With PET-OMAD-S (machine-learned potential), we obtain for CdZn2S3 (space group I-4m2, no. 119) (+2.25% biaxial strain parallel to (001)) a strain energy per atom of 4.717 meV/atom and a half-trace of the in-plane stress tensor (compression negative) of 1.593 GPa.
Calculations on CaPbHf2O6 (space group Imm2, no. 44) (+3% biaxial strain parallel to (100)) with SevenNet-0 (machine-learned potential) yield a strain energy per atom of 21.99 meV/atom and a half-trace of the in-plane stress tensor (compression negative) of 8.265 GPa.
Calculations on In4Bi (space group P-3m1, no. 164) (+0.8% uniaxial strain parallel to [1-100]) with MACE-MPA-0 (machine-learned potential) yield a strain energy per atom of 0.061 meV/atom and a uniaxial tensile stress (negative in compression) of 0.093 GPa.
Calculations on wurtz-kesterite copper zinc silicon sulfide (-1% uniaxial strain parallel to [100]) with r2SCAN yield a strain energy per atom of 0.853 meV/atom and a uniaxial tensile stress (negative in compression) of -1.529 GPa.
Calculations on ZnCdSn2P3As (space group P1, no. 1) (-1% biaxial strain parallel to (001)) with r2SCAN yield a strain energy per atom of 1.467 meV/atom and a half-trace of the in-plane stress tensor (compression negative) of -0.968 GPa.
With PBEsol, we obtain for Cu2HgSiS4 (space group Pc) (+3% shear strain between [001] and [010]) a strain energy per atom of 1.463 meV/atom and a shearing stress of 0.830 GPa.
With PET-OMAD-S (machine-learned potential), we obtain for Ag2CdSiSe3Te (space group Cm, no. 8) (+1.5% biaxial strain parallel to (100)) a strain energy per atom of 2.870 meV/atom and a half-trace of the in-plane stress tensor (compression negative) of 1.172 GPa.
With PET-OMat-S (machine-learned potential), we obtain for B2 MnPd (space group Pm-3m) (+2% biaxial strain in the (110) plane, other dimensions held) (remark: not the ground state) a strain energy per atom of 10.26 meV/atom and a half-trace of the in-plane stress tensor (compression negative) of 5.218 GPa.
With PET-OMAD-S (machine-learned potential), we obtain for ScAuGe (space group F-43m) (+1.6% uniaxial strain along [111], other dimensions held) a strain energy per atom of 2.790 meV/atom and a uniaxial tensile stress (negative in compression) of 2.782 GPa.
With MACE-MPA-0 (machine-learned potential), we obtain for Ga2SbS4 (space group I4/m) (+1.6% biaxial strain in the (001) plane) a strain energy per atom of 1.124 meV/atom and a half-trace of the in-plane stress tensor (compression negative) of 0.412 GPa.
Calculations on anatase (titanium dioxide) (under +1.5% shear between [100] and [001]) with AM05 yield a strain energy per atom of 0.279 meV/atom and a shearing stress of 0.512 GPa.
With PET-OMat-S (machine-learned potential), we obtain for Ca10CuAg (space group I4/mmm, no. 139) (+2.4% (110) biaxial strain, out-of-plane dimension fixed) a strain energy per atom of 5.869 meV/atom and a half-trace of the in-plane stress tensor (compression negative) of 1.053 GPa.
Calculations on In3NAsSb (space group P3m1, no. 156) ([1-100] axis strained by +1%, remaining dimensions unchanged) with MACE-MPA-0 (machine-learned potential) yield a strain energy per atom of 0.556 meV/atom and a uniaxial tensile stress (negative in compression) of 0.660 GPa.
With SevenNet-l3i5 (machine-learned potential), we obtain for monoclinic BaBiO3 (space group C2/m) (-1% biaxial strain in the (001) plane) a strain energy per atom of 1.740 meV/atom and a half-trace of the in-plane stress tensor (compression negative) of -1.626 GPa.
Calculations on CaMg2Bi2 (space group P-3m1, no. 164) (+0.75% biaxial strain parallel to (0001)) with vdW-DF3-opt2 yield a strain energy per atom of 0.853 meV/atom and a half-trace of the in-plane stress tensor (compression negative) of 0.618 GPa.
Calculations on B4 magnesium selenide (-1.2% biaxial strain parallel to (10-10)) with r2SCAN yield a strain energy per atom of 1.753 meV/atom and a half-trace of the in-plane stress tensor (compression negative) of -0.872 GPa.